Q: What does PBEsol on HSE06 geometries give for a Li_Ga-P_N pair in GaN (charge +1, spin 1/2, about C1 symmetry, nucleus: P with 1 N at 1.75 Å, 1 Li at 2.28 Å and 2 Ga at 2.32 to 2.33 Å, part of the defect and with the most spin) (remark: this charge is never the stable one; the isotropic part lacks core polarization; in a test radical the isotropic part was over 25% off the all-electron value)?
A: The A_iso(³¹P) is 220 MHz and the dipolar ³¹P hyperfine coupling T (A∥ = A_iso + 2T) is 155 MHz.

Q: What does r2SCAN on HSE06 geometries give for the point defect Hg_Ga in GaP (charge 0, spin 1/2, about Cs symmetry, nucleus: P with 4 Ga at 2.35 to 2.37 Å, 3.76 Å from the atom with the most spin) (remark: probably depends on the cell's size; sensitive to the k-mesh; the isotropic part lacks core polarization)?
A: The A_iso(³¹P) is 16.1 MHz and the dipolar ³¹P hyperfine coupling T (A∥ = A_iso + 2T) is 10.9 MHz.

Task: estimate the PBEsol on HSE06 geometries result for a N_O-P_Si pair in ZrSiO4 in I41/amd (charge -1, spin 1/2, about C1 symmetry, nucleus: P with 3 O at 1.55 to 1.57 Å and 1 N at 1.56 Å, part of the defect, 3.68 Å from the atom with the most spin) (remark: this charge is never the stable one; the isotropic part lacks core polarization; in a test radical the isotropic part was over 25% off the all-electron value).
Answer: A_iso(³¹P) 3.15 MHz and dipolar ³¹P hyperfine coupling T (A∥ = A_iso + 2T) 2.41 MHz

Task: estimate the HSE06 result for C on P's site next to a vacancy of P in zinc-blende InP in F-43m (charge +1, spin 1/2, about Cs symmetry, nucleus: P with 4 In at 2.53 to 2.58 Å, 2.53 Å from the atom with the most spin) (remark: this charge is never the stable one; the isotropic part lacks core polarization).
Answer: A_iso(³¹P) 30.3 MHz and dipolar ³¹P hyperfine coupling T (A∥ = A_iso + 2T) 13.3 MHz

Task: estimate the HSE06 result for a P_Si-Ti_Si pair in 4H-SiC in P63mc (4H polytype, charge 0, spin 1/2, on the quasi-cubic site of Si and the quasi-cubic site of Si, about C1 symmetry, nucleus: P with 4 C at 1.75 to 1.83 Å, part of the defect, 3.16 Å from the atom with the most spin) (remark: the isotropic part lacks core polarization).
Answer: A_iso(³¹P) 133 MHz and dipolar ³¹P hyperfine coupling T (A∥ = A_iso + 2T) 5.09 MHz

Task: estimate the PBEsol on HSE06 geometries result for a P_Si-Sn_Si pair in α-quartz SiO2 (charge 0, spin 1/2, about C1 symmetry, nucleus: P with 4 O at 1.49 to 1.55 Å, part of the defect, 3.19 Å from the atom with the most spin) (remark: the isotropic part lacks core polarization; in a test radical the isotropic part was over 25% off the all-electron value).
Answer: A_iso(³¹P) 8.76 MHz and dipolar ³¹P hyperfine coupling T (A∥ = A_iso + 2T) 3.51 MHz

Task: estimate the r2SCAN on HSE06 geometries result for P on Ge's site next to P on Si's site in zinc-blende SiGe in F-43m (an ordered alloy, charge +1, spin 1/2, about C3v symmetry, nucleus: P with 3 Ge at 2.38 Å and 1 P at 2.68 Å, part of the defect and with the most spin) (remark: the isotropic part lacks core polarization).
Answer: A_iso(³¹P) 1143 MHz and dipolar ³¹P hyperfine coupling T (A∥ = A_iso + 2T) 89.6 MHz

Task: estimate the r2SCAN on HSE06 geometries result for an Al_Si-P_Si pair in Si2N2O in Cmc21 (charge +1, spin 1/2, about C1 symmetry, nucleus: P with 1 O at 1.52 Å and 3 N at 1.64 to 1.65 Å, part of the defect, 4.05 Å from the atom with the most spin) (remark: the isotropic part lacks core polarization).
Answer: A_iso(³¹P) -1.31 MHz and dipolar ³¹P hyperfine coupling T (A∥ = A_iso + 2T) 0.34 MHz